When Li3AgH4 [R-3m] is calculated with SevenNet-l3i5+D3(BJ) (machine-learned potential), the elastic constant C11 is 34.66 GPa, the elastic constant C12 is 79.74 GPa, the elastic constant C13 is 2.87 GPa, the elastic constant C33 is 72.89 GPa and the elastic constant C44 is -161.2 GPa.